PBEsol gives Si: silicon with 1 As and 2 C added, and 2 Si removed, structure 12ee4a a relative energy (starting structure = 0) of 0.13 eV.